DFT results

Within r²SCAN+rVV10, a Hf atom (bonded to 4 N, and to 2 Pd of the surface) of intact adsorbed Hf(NMe2)4 on clean Pd(111) (at a coverage of 0.95/nm²) is found to have a smallest bonded Hf–N distance of 2.04 Å, a d_max(Hf–N) of 2.32 Å, a shortest adsorbate–surface Hf–Pd distance of 2.74 Å, a distance from Hf to the farthest surface Pd atom bonded to it of 2.75 Å and a vertical distance above the highest heavy atom of the adsorbate-free surface of 2.4 Å.
A Hf atom (bonded to 4 N, and to 3 N of the surface) of intact adsorbed Hf(NEtMe)4 on β-Si3N4 (0001) surface without adsorbates (at a coverage of 0.67/nm²) was studied in r²SCAN+rVV10 (remark: the surface is metastable, as it has a lower form; partly dissociated, with a bond stretched by over 18%), where its smallest bonded Hf–N distance equals 2.12 Å, its d_max(Hf–N) equals 2.50 Å, its shortest adsorbate–surface Hf–N distance equals 2.30 Å, its distance from Hf to the farthest surface N atom bonded to it equals 2.40 Å and its vertical distance above the highest heavy atom of the adsorbate-free surface equals 1.1 Å.
Within r²SCAN+rVV10, a Hf atom (in C9H17HfN2; bonded to 2 N and 5 C, and to 2 N of the surface) of reacted HfCp(NMe2)3 (split into C9H17HfN2 (on Al and N) and C2H6N (on Al)) on pristine AlN(10-10) (at a coverage of 0.59/nm²) (remark: other products may be lower) is found to have a smallest bonded Hf–N distance of 2.34 Å, a d_max(Hf–N) of 2.36 Å, a smallest bonded Hf–C distance of 2.46 Å, a d_max(Hf–C) of 2.59 Å, a shortest adsorbate–surface Hf–N distance of 2.15 Å and a distance from Hf to the farthest surface N atom bonded to it of 2.23 Å.